compound & symmetry & case & theory & Li off-site displacement Δr [Å] \\
\hline
4H-SiC & #186 & Li-for-C substitution, polytype 4H, site C(k), defect charge +3, Li off-site after relaxation, similar to interstitial + adjacent vacancy & r²SCAN & 1.70 \\